Simulation summary

We ran B3PW91 on Ba2SrCaP2O (space group Immm, #71) (remark: doubtful: it includes the strain energy of another functional's geometry) and found that its excess enthalpy over a mechanical mixture of I4/mmm Ba2Sr2P2O and I4/mmm Ba2Ca2P2O is 11.30 meV per atom.